According to MACE-MPA-0 (machine-learned potential), Ca2Si3 (space group Immm) (remark: without LO-TO splitting) has a highest optical phonon frequency at Γ of 286 cm^-1. According to DFT (PBEsol), WInO4 (space group Cmmm) (+2% biaxial strain in the (001) plane) (remark: without LO-TO splitting) has a highest optical phonon frequency at Γ of 738 cm^-1. At the DFT (PBEsol) level, magnesium zinc oxide (MgZn2O3) (space group No. 156) ((0001) in-plane biaxial strain of +3%) (remark: without LO-TO splitting) shows a highest optical phonon frequency at Γ of 559 cm^-1. At the DFT (PBEsol) level, InGaScP3 (space group P63mc) (on the lattice of InGaAlP3) (remark: without LO-TO splitting) shows a highest optical phonon frequency at Γ of 416 cm^-1. At the DFT (PBEsol) level, MgCN2 (space group No. 166) (remark: without LO-TO splitting) shows a highest optical phonon frequency at Γ of 2145 cm^-1. According to PET-MAD-S 1.6 (machine-learned potential), LaScGa2 intermetallic (space group No. 123) (under uniaxial strain of -0.5% in the [001] direction) (remark: without LO-TO splitting) has a highest optical phonon frequency at Γ of 188 cm^-1. According to PET-OMAD-S+D3(BJ) (machine-learned potential), ICl3 (space group P-1) (remark: without LO-TO splitting) has a highest optical phonon frequency at Γ of 341 cm^-1. At the DFT (PBEsol) level, Cu3BiS2Te2 (space group No. 35) (remark: without LO-TO splitting) shows a highest optical phonon frequency at Γ of 337 cm^-1. According to DFT (PBEsol), CaCuBN (space group No. 129) (remark: without LO-TO splitting) has a highest optical phonon frequency at Γ of 1360 cm^-1. At the DFT (PBEsol) level, SnGeSe4 (space group C2) (remark: without LO-TO splitting) shows a highest optical phonon frequency at Γ of 278 cm^-1. According to DFT-LDA, Tl2CdGeS4 (space group No. 121) (remark: without LO-TO splitting) has a highest optical phonon frequency at Γ of 369 cm^-1. According to GFN1-xTB (tight binding), InB3N4 (space group No. 215) (remark: without LO-TO splitting) has a highest optical phonon frequency at Γ of 892 cm^-1.